DFT results

When Ti4Nb4Pt [Fmmm] is calculated with r²SCAN, the states at Fermi level with spin-orbit coupling is 1.00 per eV per atom and the cohesive energy with spin-orbit coupling is 5.68 eV/atom.
When Cu2Rh3Sb [P-3m1] is calculated with r²SCAN, the states at Fermi level with spin-orbit coupling is 0.67 per eV per atom.